Sr2BN2F(210) (Pnma), outermost layer N, subsurface F, from the bulk band edges by HSE06 => electron affinity (EA) 0.7 eV